Simulation summary

Formula  Symmetry  Method  Remark  Magnetic moment per atom [μ_B/atom]
Cu$_4$O  C2/c  r2SCAN  -  0.00
NdAlBi2  P6/mmm  r2SCAN+rVV10  4f moments left out  0.00